When Mo1 S2 Se2 Ti1 in P3m1 (constrained to the WMoS2Se2 lattice) is calculated with LDA, the electronic DOS g(E_F) is 0.286 states/eV per atom. When C1 Ge1 Si2 in R3m (+3% [0001] uniaxial strain) is calculated with PBEsol, the electronic DOS g(E_F) is 0.257 states/eV per atom, the strain energy per atom is 8.386 meV/atom and the longitudinal stress in uniaxial tension (+) or compression (−) is 5.338 GPa. When Hf1 N4 Ta3 in P4/mmm (constrained to the HfZr3N4 lattice) is calculated with LAK, the electronic DOS g(E_F) is 0.432 states/eV per atom. When Ge2 Ti1 in Immm is calculated with PBE, the electronic DOS g(E_F) is 0.606 states/eV per atom and the Fermi velocity averaged over the Fermi surface is 5.660 10⁵ m/s. When CdIn2SiO4 in P-3m1 is calculated with r2SCAN+rVV10 (remark: doubtful), the electronic DOS g(E_F) is 0.200 states/eV per atom. We ran WC on body-centered cubic Mo and found that its electronic DOS g(E_F) is 0.591 states/eV per atom and its Fermi velocity averaged over the Fermi surface is 8.100 10⁵ m/s. When Hf1 Ta1 in Cmmm is calculated with PBE, the electronic DOS g(E_F) is 1.739 states/eV per atom and the Fermi velocity averaged over the Fermi surface is 3.976 10⁵ m/s. We ran LAK on Au1 Hg1 Pb8 in C222 (under biaxial strain of +3% in the (010) plane) and found that its electronic DOS g(E_F) is 0.465 states/eV per atom.